Simulation summary

## (112̄0)-oriented ordered Hg₀.₄Zn₀.₆S₀.₈Se₀.₂ surface (R3m), 5.9 Å thin film
PBE results
computed min. direct gap: 2.215 eV